Simulation summary

r²SCAN run on Zr₆NiSb₂ (space group P6̄2m) finished: volume = 21 Å³ per atom
r²SCAN run on Sc₆Si₂Se₃S (space group C2/m) finished: elastic constant (C44) = 79.5 GPa, elastic constant (C55) = 51.2 GPa, elastic constant (C66) = 47.1 GPa, elastic constant (C15) = 14.5 GPa, elastic constant (C25) = -8.3 GPa, elastic constant (C35) = -7.8 GPa
r²SCAN run on SrIr₄Ga₆ (space group P6̄m2) finished: electrons per atom (filled shells, Ir 5d) = 8.2, band centre from the Fermi level (filled shells, Ir 5d) = -2.62 eV, electrons per atom (filled shells, Ga 4s) = 1.1, band centre from the Fermi level (filled shells, Ga 4s) = -6.68 eV, electrons per atom (filled shells, Ga 4p) = 2.0, band centre from the Fermi level (filled shells, Ga 4p) = -3.89 eV
r²SCAN+rVV10 run on Cs₂PdBrCl₅ (space group I4mm) finished: energy above hull = 2 meV/atom, cohesive energy = 3.03 eV/atom, density = 3.94 g/cm³
r²SCAN run on Ba₂SrSi₆ (space group P6/mmm) (remark: metallic, and in good metals electrons carry most of the heat) finished: bulk over shear modulus = 3.55, longitudinal sound speed = 4.33 km/s, transverse sound speed = 1.96 km/s, mean sound speed = 2.21 km/s, Debye temperature = 227 K, minimum lattice thermal conductivity = 0.55 W/(m K)
r²SCAN run on La2Ni4GaAl (space group P-3m1) finished: nearest neighbours (Ni–Ga) = 2.45 Å, nearest neighbours (Ni–Al) = 2.46 Å, nearest neighbours (La–Ni) = 2.80 Å
r²SCAN run on Sc₄RuZnGa₂ (space group R3̄m) finished: reflectance (450 nm) = 46 %, reflectance (550 nm) = 49 %, reflectance (633 nm) = 46 %, reflectance (650 nm) = 47 %
r²SCAN run on Ta₃AlB₈ (space group P6/mmm) finished: mean Bader charge (Ta) = 1.49 e, mean Bader charge (Al) = 2.33 e, mean Bader charge (B) = -0.85 e